Simulation summary

- matlockite-type BrFPb: rVV10 bulk modulus K 48 GPa
- Ag2InGaTe4 [I-42m]: PET-OMAD-S (machine-learned potential) bulk modulus K 45 GPa
- Al₅Ir₂Ta [#139], in the unit cell of TaCo₂Al₅: PET-OMat-S (machine-learned potential) bulk modulus K 228 GPa
- Zn2AsN3 [Cmc21]: MACE-MPA-0 (machine-learned potential) bulk modulus K 136 GPa
- AgTa₃ [#223]: SevenNet-0 (machine-learned potential) bulk modulus K 171 GPa
- Co₃Nb₂Si Laves phase: r2SCAN meta-GGA bulk modulus K 249 GPa
- AgHgCdSiS4 [I-4]: MACE-MPA-0 (machine-learned potential) (remark: doubtful: it relaxed to a cell whose proportions differ from the given one's by over 8%) bulk modulus K 35 GPa
- CdSr₅ [#123]: SevenNet-0 (machine-learned potential) bulk modulus K 15 GPa
- Sb₃Sc₂Y [#139]: PET-OMAD-S (machine-learned potential) bulk modulus K 67 GPa
- Au₅CoIn₂ [#25]: MACE-MPA-0 (machine-learned potential) bulk modulus K 108 GPa
- AlCr₂O₆Sc [#146]: LDA+U bulk modulus K 237 GPa
- BaBiN3 [Pm-3m]: MACE-MPA-0 (machine-learned potential) bulk modulus K 73 GPa